AgMg2InSe4 (space group Cm), (11-1) surface; r²SCAN; surface energy σ 0.40 J/m2
In$_{5}$P$_{3}$Te$_{3}$ (space group Cm); r2SCAN+rVV10; cell volume per atom 29.9 Å^3/atom
Hf2Mn3Ge (space group P63/mmc); r²SCAN; K$_{0}$ 98 GPa
TaTe$_{5}$ (space group Cmcm), (021) face; r²SCAN; surface energy σ 0.08 J/m2
LuAsTe (space group Pnma); r²SCAN; mass per unit volume 8.63 g/cm^3; formation energy with respect to competing phases 61 meV/atom; E$_{coh}$ 4.34 eV/atom; Fermi-level density of states 0.25 per eV per atom
Gd8Al7SbO24 (space group P-1); HSE06; calculated bandgap 3.73 eV
Sn$_{2}$BaS$_{5}$ (space group Pccn); r²SCAN; mass per unit volume 4.27 g/cm^3; formation energy with respect to competing phases -1 meV/atom; E$_{coh}$ 3.93 eV/atom [experimental value: Sn2BaS5 (orthorhombic): density 4.407 g/cm³ (single crystal, X-ray diffraction)]
Zr$_{4}$CN (space group Imma), (110) face, slab: large; r²SCAN; O adsorption energy (r2SCAN) -3.723 eV
Nd2Pt2O7 (space group Fd-3m); HSE06 (remark: without spin-orbit coupling); HSE06 Fermi surface complexity factor for electrons 2; minimum eigenvalue of the electron effective mass tensor at the HSE06 level 0.92 mₑ; m$_{e}$* (HSE06, heaviest direction) 0.92 mₑ; smallest HSE06-calculated vertical energy difference between the electron band and the next band near the CB edge 0.00 eV; assured Fermi surface complexity factor for electrons from HSE06 2; assured electron density-of-states effective mass (HSE06) 1.44 mₑ
Mg$_{2}$SiO$_{4}$ (space group Cmc2$_{1}$); r²SCAN; shear modulus G 103 GPa; elastic modulus 261 GPa [experimental value: Mg2SiO4 (gamma): shear modulus 119 GPa; Mg2SiO4 (orthorhombic, Pnma): Young's modulus 201 GPa (polycrystal, 293 K)]
HfTi3N2 (space group Amm2), neutral N vacancy, N-rich; PBEsol; ΔE$_{f}$ 4.48 eV
ZnCu$_{2}$SiSe$_{2}$S$_{2}$ (space group C2); HSE06; calculated smallest direct gap 2.11 eV; calculated E$_{g}$ (with SOC) 2.07 eV
Sc3GaO6 (space group Ia-3), (111) surface; the study of adsorption in HSE06 (starting from r2SCAN's structures); hydrogen adsorption energy calculated with the HSE06 hybrid functional 0.75 eV
CuNi(CN)4 (space group Cmcm); r2SCAN+rVV10; maximum atomic magnetic moment μ$_{max}$ 0.70 μ_B; spontaneous magnetization 0.00 T; magnetic energy difference ΔE = E$_{other}$ − E$_{FM}$ (lowest-energy other order) -1 meV per magnetic atom
IrScLa (space group P4/nmm), (111) face; r2SCAN+rVV10; WF 3.41 eV
FeMnSi (space group Pnma); r²SCAN; magnetization M 1.68 μB per atom
monoclinic AlNbO4 (space group C2/m); DD-r2SCANH with spin-orbit coupling; calculated bandgap 6.28 eV
Ag$_{3}$CsS$_{2}$ (space group C2/m); DD-r2SCANH with spin-orbit coupling; offset of the lowest direct gap above the band gap computed with DD-r²SCANH 0.02 eV
Mg2Rh3P3 (space group Immm), (001) surface, sites: 1; RPA, on RPBE's structures; RPA adsorption energy of CO -0.34 eV
Ruddlesden–Popper Zr$_{2}$Ba$_{3}$O$_{7}$; HSE06; calculated bandgap 4.70 eV
double perovskite WMgCa$_{2}$O$_{6}$; r²SCAN; mass per unit volume 5.52 g/cm^3; formation energy with respect to competing phases -22 meV/atom; E$_{coh}$ 6.10 eV/atom
Nd3GaO6 (space group Cmc21); r²SCAN; K$_{0}$ 137 GPa
Cr$_{2}$VB$_{4}$ (space group Immm), no spin; r²SCAN; mass per unit volume 5.87 g/cm^3; E$_{coh}$ 5.77 eV/atom; Fermi-level density of states 0.568 per eV per atom
Cu4Sn7S16 (space group R-3m); r2SCAN+rVV10; shear modulus G 24 GPa; elastic modulus 62 GPa
Al$_{2}$Zn$_{3}$Se$_{6}$ (space group R3); HSE06; cell volume per atom 24.3 Å^3/atom
Ir$_{2}$Si (space group Pnma), dilute P dopant; r²SCAN; phosphorus heat of solution -0.69 eV; solution enthalpy ΔH$_{sol}$ of P at the solid solubility limit 0.76 eV; ΔV per P atom 0.3 Å³
Y$_{2}$BaO$_{4}$ (space group Pnma); r2SCAN, at 300 K with vibrations; vibrationally corrected r²SCAN volume at 300 K 15.76 Å^3/atom
Ge$_{2}$Se$_{3}$ (space group R$\bar{3}$m); optB86b-vdW; interlayer sliding barrier 3.18 meV/Å^2
IrSrGe$_{3}$ (space group I4mm), (112) face; r²SCAN; surface energy σ 1.02 J/m2
Al$_{7}$MnGd$_{8}$O$_{24}$ (space group P$\bar{1}$), (201) face; r²SCAN; surface energy σ 1.47 J/m2
ordered CuGaSe$_{0.5}$S$_{1.5}$ (space group C2); HSE06; magnetization M 0.00 μB per atom
Ca$_{3}$B$_{2}$O$_{6}$ (space group R$\bar{3}$c); r²SCAN; O vacancy formation energy E$_{vac}$ at the surface 6.43 eV